First-principles data

Within PET-OMAD-S+D3(BJ) (machine-learned potential), 2H-WSSe [P63mc] is found to have a relative energy vs. the P-6m2 ordering with 0% heteroatomic pairs of -7.439 meV atom⁻¹.
MoSeTe [P3m1] was studied in LDA (remark: doubtful: it includes the strain energy of another functional's geometry), where its relative energy vs. the P-6m2 ordering with 0% heteroatomic pairs equals -2.394 meV atom⁻¹.
TiSSe [P63mc] was studied in PBE+D3(BJ), where its relative energy vs. the P-6m2 ordering with 0% heteroatomic pairs equals -15.53 meV atom⁻¹.
WSeTe [P-3m1] (P-3m1 configuration, 0% heteroatomic pairs) was studied in rev-vdW-DF2, where its relative energy vs. the P-6m2 ordering with 0% heteroatomic pairs equals 0.224 meV atom⁻¹.